Simulation summary

r2SCAN gives Ti4CrN4 [I4/m] (+3.6% biaxial strain in the (001) plane, other dimensions held) a mean nearest-neighbour distance of 2.029 Å, a min. Ti–1NN distance of 2.016 Å and a largest Ti–ligand distance in the first coordination shell of 2.270 Å. r2SCAN gives MnP-type NiSi [Pnma] (+2.25% shear strain between [001] and [010]) a mean nearest-neighbour distance of 2.264 Å, a min. Ni–1NN distance of 2.264 Å and a largest Ni–ligand distance in the first coordination shell of 2.731 Å. PBEsol predicts that Mn2NiMg3 [P4/mmm] (on the lattice of Mn2NiAl3) has a mean nearest-neighbour distance of 2.515 Å and an average Mg-site bond length (12 nearest neighbors) of 2.612 Å. PBEsol gives SmRuGe [P4/nmm] (on the lattice of SmFeGe) a mean nearest-neighbour distance of 2.641 Å and an average Ru-site bond length (4 nearest neighbors) of 2.450 Å. r2SCAN predicts that tetragonal Mo2B [I4/mcm] (+1% biaxial strain in the (001) plane, other dimensions held) has a mean nearest-neighbour distance of 2.389 Å, a min. Mo–1NN distance of 2.395 Å and a largest Mo–ligand distance in the first coordination shell of 3.044 Å. r2SCAN predicts that TiNbV2N4 [P4/mmm] (+2% biaxial strain in the (110) plane, other dimensions held) has a mean nearest-neighbour distance of 2.113 Å, a min. Ti–1NN distance of 2.115 Å and a largest Ti–ligand distance in the first coordination shell of 2.160 Å. r²SCAN+D3(BJ) gives VMo3S7Se [P3m1] (on the lattice of NbMo3S7Se) a mean nearest-neighbour distance of 2.410 Å and an average V-site bond length (6 nearest neighbors) of 2.370 Å. rVV10 predicts that VPt2SSe5 [P3m1] (on the lattice of TaPt2SSe5) has a mean nearest-neighbour distance of 2.539 Å and an average V-site bond length (6 nearest neighbors) of 2.580 Å.